| formula | symmetry | system | functional | remark | result |
|---|---|---|---|---|---|
| glassy phosphosilicate network of composition Si32P4O74 with 0.125 P atoms per Si | - | reaction Si-O + H2 → Si-H + H-O of one molecule with one Si-O bond, single site chosen for a low-energy product: bond length 1.63 Å, Si under attack with 4 O neighbors, departing O with 2 Si neighbors and a bond angle of 156° | r2SCAN on r2SCAN+rVV10 geometries | not checked against measurements; the glass is a bond-switching model | pre-reaction complex (PRC) formation energy from the free gas molecule and the empty glass host 0.33 eV |
| the reaction Al(CH3CH(CH2)CH3)F2* → Al(CH3CH(CH2)CH3)F* + F* on Al/Rh-terminated RhAl(110) | - | - | optB88-vdW//rev-vdW-DF2 | the same calculation in rev-vdW-DF2 missed its lab check | activation barrier relative to the adsorbed reactant 0.68 eV; transition-state energy relative to the gas-phase reactant -1.46 eV |
| amorphous HfO2 surface bearing 6.7 OH groups per nm² | - | reaction O-H* + HfCp(NMe2)3 → O-Hf(C5H5)(NMe2)2* + HNMe2 (HfCp(NMe2)3 = (cyclopentadienyl)tris(dimethylamido)hafnium) at a full inhibitor layer of aniline (bound by aniline + OH* → C6H6N* + H2O; 4.2 per nm²), less one molecule per cell,, 1.19 nm² supercell, gas pressure 10 Pa | transition-state theory on optB88-vdW//r2SCAN+rVV10 | not checked against measurements; a surface atom is drawn up, over an unknown barrier; an unconfirmed saddle; one patch of a glass that a learned potential made; with estimated vibrations | log₁₀ of the net reaction rate per surface site (s⁻¹) at 150 °C, side reactions ignored -9.4; log₁₀ of the net reaction rate per surface site (s⁻¹) at 250 °C, side reactions ignored -8.6; log₁₀ of the net reaction rate per surface site (s⁻¹) at 350 °C, side reactions ignored -8.0 |
| Al3Hf | I4/mmm | randomly placed Hf vacancies, D022 structure, 6.2 per 100 lattice sites, or 25% of the Hf sites | GGA-PBEsol | - | Fermi-level DOS per atom 0.38 states/(eV atom) |
| interstitial H near the interface of pseudomorphic Si0.5Ge0.5 on Si(001) | - | 1.4 Å into the Si0.5Ge0.5 from interface 1, bonded to 1 Ge + 1 Si at charge +1, bonded to 1 Si at charge -1, Fermi level at the VBM of Si0.5Ge0.5, against H2 molecules | HSE | one site in one model; its depth differs with its charge; not checked against measurements | E_form(q = +1) 1.36 eV |
| Nb_6 cluster on 1L-MoS2 | - | lowest-energy structure found, unreacted with the surface | r2SCAN+rVV10 | this method missed its lab check; rests on an intact structure that is metastable against reacting with the surface | reaction energy for cluster(N) → cluster(N−1) + isolated adatom, all adsorbed 3.06 eV; energy to split into supported clusters of 4 and 2 atoms 3.59 eV; energy to split into supported clusters of 3 and 3 atoms 3.12 eV |
| H atom in an interstitial position near the boundary between orthorhombic Hf0.5Zr0.5O2(100) and amorphous SiO2 | - | within amorphous SiO2, 2.8 Å off interface 2, attached to 1 O in charge state q = +1, to 1 Si and 1 Zr in charge state q = -1 | HSE | one site in one model; this method missed its lab check | isotropic H-1 hyperfine coupling constant of the atom with the largest spin density, charge state 0 1452.8 MHz |
| amorphous In-Ga-Zn oxide (In:Ga:Zn = 10:1:1) | - | In atom (with a share of the trapped electrons; neighbours O at 2.16, 2.17, 2.18, 2.23 and 2.33 Å; nearest metal In at 3.15 Å; 2.03 Å from the defect) at an O vacancy (charge 0; the missing O was bonded to 3 In; nearest metals In at 1.9 Å, In at 2.0 Å, In at 2.3 Å, In at 3.5 Å and In at 3.8 Å) | LAK ΔSCF on r2SCAN geometries | not checked against measurements; a learned potential made the glass; it may ionize in a larger cell | XPS chemical shift ΔEb of the In 3d level relative to its mean in the defect-free film -0.44 eV |
| clean Ge(100)-p(2×2) with buckled dimers | - | PH3 adsorbed, 1.28 nm² supercell | r2SCAN+rVV10 | - | minimum interatomic distance between P of the adsorbed molecule and Ge of the substrate surface 2.39 Å |
| single Al atom adsorbed on the distorted bare (100) surface of cubic TaN | - | - | r2SCAN+rVV10 | this method missed its lab check on metal adatoms; the slab's magnetism may be an artefact; a soft, vacancy-free slab, unlike the real crystal | adatom adsorption energy, E_ads = E(slab+atom) − E(slab) − E(atom) -3.381 eV |
| the reaction CH2CC* → CHCC* + H* on Co(0001) | - | - | rev-vdW-DF2 | - | C-H bond length in the transition state (breaking bond) 1.62 Å; imaginary frequency of the transition state (magnitude, rigid slab) 900 cm^-1; net atomic Bader charges summed over the adsorbate in the transition state -0.99 e; ΔZPE‡ (forward) -0.15 eV |
| F-43m 3C-SiC with 0.926% Sn occupancy of the C site (4.5×10²⁰ cm⁻³) | - | r2SCAN cell size and shape kept as before doping, periodically spaced neutral dopants, local point group -43m | r²SCAN | not checked against measurements | mean Sn nearest-neighbour bond length 2.283 Å; off-centre displacement of tin 0.00 Å; average distance from the original host atom to its nearest neighbors before substitution 1.887 Å |